| compound | space group | system | functional | remark | result |
|---|---|---|---|---|---|
| In2BrCl | Pmmm | 3 + 3 superlattice | HSE06 | - | volume 35.7 Å³/atom |
| FeCo2Ni2 | P4/n | 2 + 2 superlattice | MEAM (force field) | - | bulk modulus 200 GPa |
| CrMnO4 | Cmcm | - | r2SCAN | not the ground state | energy of formation -1.98 eV/atom |
| MoBO4 | I-4 | - | OFR2 | - | largest spin moment on one atom 0.788 μB |
| ZrNbFe | P4/mmm | 1 + 1 superlattice | PBEsol+SOC | - | net moment 0.09 μB/atom |
| CsRbCaMgSb2 | Pmm2 | 1 + 1 superlattice | PET-OMat-S (machine-learned potential) | - | elastic Debye temperature 169.4 K |
| HfTiZnN | P2/c | 2 + 2 superlattice | PET-OMAD-S (machine-learned potential) | - | bulk modulus 140 GPa |
| VWIr4 | P2/m | 1 + 1 superlattice | r2SCAN | - | density of states within about 0.4 eV of the Fermi level 0.876 states/eV per atom |
| Sc6SiGeS4 | Pmmn | 2 + 2 superlattice | HSE06 | - | volume 18.6 Å³/atom |
| Mo3W3Si2 | R-3 | 2 + 2 superlattice | HSE06 | - | theoretical band gap 0.00 eV |
| 3R-NbSe2 | R3m | - | TASK | - | density of states within about 0.4 eV of the Fermi level 0.686 states/eV per atom |
| Rh2Cu3Ni3 | Pmmm | 1 + 1 superlattice | MS0 | doubtful | net moment 0.40 μB/atom |
| Ti2HfTaC2N2 | C2/m | 2 + 2 superlattice | PBEsol | - | volume 10.5 Å³/atom |
| Ca2PtRhSi2 | P-4m2 | 1 + 1 superlattice | PBEsol | - | energy of formation -0.85 eV/atom |
| NaCaSb | F-43m | - | LDA | - | hole mass (harmonic mean over directions) 1.880 m_e |
| Gd4BiSbO4 | Pmmn | 2 + 2 superlattice | MACE-MPA-0 (machine-learned potential) | - | volume 20.7 Å³/atom |
| InSnCu2 | P-6m2 | 3 + 3 superlattice | optPBE-vdW | - | density of states within about 0.4 eV of the Fermi level 0.373 states/eV per atom |
| Zr2Pd4ZnGa | P-3m1 | 1 + 1 superlattice | r2SCAN | - | density 9.052 g/cm³; mean distance to the nearest neighbour 2.650 Å; lattice constant a 4.289 Å; lattice constant c 8.557 Å; mean distance from Ga to its 6 nearest neighbours 2.587 Å; mean distance from Zn to its 6 nearest neighbours 2.586 Å |
| Fe3Ni3C2 | P321 | 1 + 1 superlattice | r2SCAN-L | - | density of states within about 0.4 eV of the Fermi level 0.814 states/eV per atom; spin polarisation near the Fermi level -32.15 %; largest spin moment on one atom 2.002 μB |
| BaLa2Fe | R3m | - | HSE06 | - | energy of formation 0.56 eV/atom |
| Pd2AlCu | Pmmm | 3 + 3 superlattice | r2SCAN | - | density of states within about 0.4 eV of the Fermi level 0.265 states/eV per atom |
| ReAlSi | P4/nmm | - | BLYP | - | mean electron mass 0.56 m_e |
| Mg2Zn2Cd2S4TeSe | Cm | 1 + 1 superlattice | PBEsol | - | mean electron mass 0.15 m_e |
| PtAuAl | Cmme | 2 + 2 superlattice | PET-OMat-S (machine-learned potential) | - | energy of formation -0.56 eV/atom |
| HfZrCN | P-6m2 | 2 + 2 superlattice | PET-OMat-S (machine-learned potential) | - | energy of formation -1.37 eV/atom |
| Pt5Pb | Cmmm | - | optB86b-vdW | - | theoretical band gap 0.00 eV |
| BaAuAs | P63/mmc | - | PBEsol | - | volume 26.8 Å³/atom |
| Ni2GaSiGe2 | P1 | - | r2SCAN | - | density of states within about 0.4 eV of the Fermi level 0.241 states/eV per atom |
| MoRuSi | Pnma | - | WC | - | theoretical band gap 0.00 eV |
| Ba2Sr2Hg3Ga | Pm | 2 + 2 superlattice | PET-OMat-S (machine-learned potential) | - | bulk modulus 22 GPa |
| ZrVPt4Ga2 | P-3m1 | 2 + 2 superlattice | WC | - | density of states within about 0.4 eV of the Fermi level 0.571 states/eV per atom |
| TaNbMo8 | P4/n | 2 + 2 superlattice | SevenNet-0 (machine-learned potential) | - | volume 16.4 Å³/atom |